1. Pb$_6$S$_5$Se (P$\bar{3}$m1, trigonal), I dopant on a S site ($\mathrm{I_{S}}$) (site 2 of 3), 1 of 15 replaced: N12 (remark: doubtful: it includes the strain energy of another functional's geometry) ΔE$_{sub}$ 0.79 eV
2. MgGaAlSe$_2$Te$_2$ (P1, triclinic), Br dopant on a Se site ($\mathrm{Br_{Se}}$) (site 1 of 2), 1 of 10 replaced: r²SCAN ΔE$_{sub}$ 0.89 eV
3. cesium trifluoromethanolate (CsCOF$_3$) (P2$_1$/c, monoclinic), N dopant on an O site ($\mathrm{N_{O}}$), 1 of 4 replaced: GGA-PBEsol ΔE$_{sub}$ 5.32 eV
4. Ti$_3$Se$_5$ (P$\bar{1}$, triclinic), P dopant on a Se site ($\mathrm{P_{Se}}$) (site 3 of 5), 1 of 20 replaced: BEEF-vdW (remark: doubtful: it includes the strain energy of another functional's geometry) ΔE$_{sub}$ 0.80 eV